Calculated properties

Task: estimate the PBEsol result for the iron palladium(10-10) surface (No. 194) (7.0 Å thick layer).
Answer: mean density of states in a window of roughly ±0.2 eV centred on E_F 0.819 states/eV per atom, spin polarization near the Fermi level -64.79 % and max. atomic spin moment m_s 2.960 Bohr magnetons

Q: What does PBEsol give for the ordered Ge0.5Si0.5O2(110) surface (No. 109) (6.5 Å thick layer)?
A: The surface energy per unit area is 1.1 J/m2.